| Crystal | Space group | Functional | Total (electronic + ionic) dielectric constant |
|---|---|---|---|
| LiTiRhPb | F-43m | GGA-PBEsol | 36 |